crystal	symmetry	functional	remark	enthalpy of formation [eV atom⁻¹]
Y$_{2}$CO	R$\bar{3}$m	DFT-LDA	doubtful: it includes the strain energy of another functional's geometry	-1.97
NaInBr4	R-3m	DFT (PBE)	-	-0.96
ThCr2Si2-type BaCo2As2	I4/mmm	DFT (PBEsol)	doubtful: it includes the strain energy of another functional's geometry	-0.63
YFe3Ga2	P6/mmm	DFT (PBE)	-	-0.25